First-principles data

Formula	Space group	Functional	Direct-transition absorption coefficient α(589 nm) [per μm]
monoclinic Ag₅Cr₂F₁₂	C2/m	r2SCAN+U shifted to the HSE06 gap	13
rhombohedral MgIn₂IrO₆	R3	r2SCAN shifted to the HSE06 gap	33
trigonal CaIrAsO₆	P-31c	r2SCAN shifted to the HSE06 gap	27
monoclinic AgCuCl₄	C2/c	r2SCAN+rVV10 shifted to the HSE06 gap	27
monoclinic Rb₂VI₄Br₂	C2/m	r2SCAN+U+rVV10 shifted to the HSE06 gap	9.1
monoclinic Mn₃OF₅	C2/m	r2SCAN+U shifted to the HSE06 gap	21
orthorhombic Sb₂Te₂S	Pnma	r2SCAN+rVV10 shifted to the HSE06 gap	64
monoclinic Ag₂PtBr₈	C2/m	r2SCAN+rVV10 shifted to the HSE06 gap	22